zero-bias (short-circuit) capacitor with Rh(110) contacts on both sides of a P21/c HfO2(001) layer, 8 cation planes thick, clamped to the polar phase's lattice, twofold axis a along the polar phase's long axis, fcc Rh strained to fit the film, abrupt single-domain model, at the narrower of its two interfaces | r2SCAN+rVV10 (remark: not checked against measurements) | number of contacts per unit area between film O and electrode Rh atoms 8.9 per nm² | d_min(O_film–Rh_electrode) 1.97 Å | average O(film)–Rh(electrode) contact distance 2.13 Å | number of contacts per unit area between film Hf and electrode Rh atoms 21.7 per nm² | d_min(Hf_film–Rh_electrode) 2.75 Å | average Hf(film)–Rh(electrode) contact distance 3.26 Å
monolayer MoS2 capped with amorphous HfO2, Hf atom (bonded to 5 O at 1.97 to 2.25 Å and 1 F at 2.07 Å; bonded to the added F; 2.2 Å into the amorphous HfO2 from the interface) at an O vacancy with added F (charge +1; 1.0 Å into the amorphous HfO2 from the interface) in a stack | r2SCAN ΔSCF on HSE06+D3(BJ) geometries (remark: atoms' shifts narrowly missed their lab check; one small model of the interface; the frozen core made Hf's shifts 21% too large in test molecules) | EB − ⟨EB⟩ for Hf 4f (average taken inside the amorphous HfO2 without the defect) 0.56 eV
the aqueous equilibrium [MoO(OH)3(H2O)] + C6H8O7 ⇌ [MoO(C6H5O7)(H2O)2] + 2 H2O, ligand, in any protonation state: citrate | LC-ωPBE-D3(BJ)/SMD//B3LYP-D4 with no outer waters (remark: not checked against measurements, and ωB97M-V/SMD's mean absolute error on binding constants is 9.3 log units) | log_10 K (25 °C) 6.9
Ru(acac)2(CO)2 adsorbed on Ru(10-15) precovered with 10.6 B per nm², 1.69 nm² cell, acac: acetylacetonate | rev-vdW-DF2 (remark: this method missed its lab check on clean surfaces; the surface itself rearranges; an adsorbed state may be short-lived; the search may have missed a lower arrangement of the layer; the clean surface was searched harder than the layer; it binds differently on the clean surface) | shift in adsorption energy vs. the clean surface (positive if weaker) 0.74 eV
AlH(CH3)Cl(a) → Al(CH3)Cl(a) + H(a) on the Al-terminated (10-11) face of Ni2Al3 | rev-vdW-DF2 | dTS(Al-H), breaking bond 3.22 Å | imaginary frequency of the transition state (magnitude, rigid slab) 47 cm-1 | q_Bader(ads) at the TS -1.37 e | zero-point energy correction to the forward activation energy -0.03 eV
(O2)_i in amorphous In–Ga–Zn–O (In:Ga:Zn = 5:1:3), averaged over sites lining the voids | HSE06 (relaxed in HSE06) (remark: a learned potential made the glass; not checked against measurements, and a related check on crystals missed) | effective U of the defect 0.48 eV
Zn at the Σ5 (210)[001] symmetric tilt grain boundary in bcc W, one solute atom per 0.90 nm² | r²SCAN (remark: not checked against measurements; the fracture surfaces are metastable) | surface segregation energy from a substitutional site in bulk W, solute at its most stable site on either fracture surface (negative if bound) -2.58 eV
hydroxylated monoclinic ZrO2(-111) surface (4.5 bridging OH/nm²), N atom (in C16H41HfN4; bonded to H, 2 C and Hf; donating an H bond to O) of reacted Hf(NEt2)4 (turned into C16H41HfN4 (with H from the slab, on O)), coverage 0.56 × 10¹⁴ cm⁻² | PBEsol ΔSCF on r2SCAN+rVV10 geometries (remark: not checked against measurements; other products may be lower) | ΔBE(N 1s) relative to N bonded to 2 C and Hf in Hf(NEt2)4(g) 1.34 eV
outward O migration at the mixed Si/Ti termination of C54-TiSi2(131), axes a < b < c, the most weakly bound atom of an adsorbed layer of 5.4 O atoms/nm² (4 per cell), with the others left on the surface, from its most stable site up to 2.15 Å deep to that on the surface | r2SCAN+rVV10 on rescaled rev-vdW-DF2 geometries (remark: not checked against measurements; metastable, as a structure with another adatom moved lies lower; a lower route may have been missed; the saddle leads to a state with another adatom moved) | ZPE-uncorrected overall barrier 0.13 eV
amorphous phase of In-Ga-Zn-O with 1:3:6 cation stoichiometry, O atom (bonded to 1 In and 3 Zn; to 1 In and 2 Zn without the defect; 2.60 Å from the defect) at an O vacancy with one H 2.9 Å away (charge -1; as H on metal; the missing O was bonded to 1 Ga and 2 Zn; the metals nearest to the vacant site are Ga at 1.5 Å, Zn at 1.7 Å, Zn at 1.8 Å, Zn at 2.7 Å and Ga at 3.3 Å) | r²SCAN (remark: not checked against measurements; a learned potential made the glass; metals trap two of the electrons, and in HSE06 such forms are almost never as stable as charge +1; without the cell's charged background, about 0.2 eV higher per unit of positive charge; with the core hole its sign may differ) | O 1s binding energy shift in the initial-state approximation, relative to the O mean in the pristine film -0.01 eV | O 1s BE shift (initial state only, same atom, defective minus pristine) -0.22 eV
Al(CH3CH(CH2)CH3)3 adsorbed on Al-terminated RuAl(100) precovered with 13.6 O per nm², supercell area of 1.61 nm² | r2SCAN+rVV10//rev-vdW-DF2 (remark: the same calculation in rev-vdW-DF2 missed its lab check on clean surfaces; the surface itself rearranges; the layer rearranges into a lower form than its reference; an adsorbed state may be short-lived; the search may have missed a lower arrangement of the layer; may include a further rebuilding of the surface; the clean surface was searched harder than the layer; it binds differently on the clean surface) | shift in adsorption energy vs. the clean surface (positive if weaker) 0.06 eV
α-quartz SiO2(0001) with 9.7 geminal silanols per nm², ordered monolayer of the silanetriol C6H3F5O3Si (O-H* + R-Si(OH)3 → O-Si(OH)2R* + H2O, R = pentafluorophenyl) | BEEF-vdW on rev-vdW-DF2 geometries (remark: this kind of calculation missed its lab check; the silanes aren't cross-linked; at one density or more, includes a rearrangement of the surface) | packing density with the lower energy per molecule (2.44 vs. 3.25) 2.44 molecules/nm²
amorphous phase of In-Ga-Zn-O with 2:3:1 cation stoichiometry, O atom (bonded to 2 In and 1 Ga at 1.83 to 2.17 Å), sample 5, generated by quenching, no defect introduced | LAK on r2SCAN geometries (remark: such values missed their lab check; a learned potential made the glass) | ¹⁷O quadrupolar coupling constant C_Q 4.95 MHz
Li-Ti co-doped wurtzite AlN with 8.33% Li and 16.7% Ti on the cation sites, no applied stress, one quasirandom Al36Ti8Li4N48 supercell, single-domain homogeneous reversal by way of the h-BN-type structure | r²SCAN (remark: not checked against measurements) | barrier height for polarization switching 99.0 meV per formula unit | energy of the polarization-reversed state with respect to the starting state, for a fixed dopant arrangement -2.3 meV per formula unit | Ps = ΔP/2 along the c axis 128.7 μC cm⁻²
amorphous Ga-Zn oxide (Ga:Zn = 2:1), O atom (neighbours Ga at 1.87 Å (which has 4 O), Ga at 1.89 Å (4 O), Ga at 2.15 Å (5 O)), defect-free, quenched sample 5, 1 eV broadening, energy scale calibrated to ZnO's measured peak | r2SCAN with a full core hole (remark: not checked against measurements; a learned potential made the glass) | absolute height of the 1st of 2 peaks in the oxygen K-edge absorption spectrum 1.23 Mb | O K-edge absorption cross section at the 2nd of 2 peaks 0.92 Mb
β-Si3N4(0001) with 6.0 NH2 and 6.0 NH per nm², N atom (in C4H12N2Si; bonded to 2 C and Si; N-C 1.38 to 1.45 Å, N-Si 1.75 Å) of the adsorbed product of the step N-SiH(NMe2)2* + H → N-SiH(NMe2)(NMeCH2)* + H2 (earlier: SiH(NMe2)3 binds at N-H and loses NMe2 as HNMe2), coverage 0.67 per nm² | r2SCAN on r2SCAN+rVV10 geometries (remark: the product may have lower forms) | atoms-in-molecules (AIM) charge on N in the ground state -1.58 e | final-state Bader charge of N, including the core-hole charge -1.35 e | N local magnetic moment (spin part, ground state) 0.13 μB | local spin moment ms(N) with the core hole present 0.07 μB | number of electrons gained by the adsorbate on core-hole formation from Bader analysis, which overestimates the charge transfer 0.11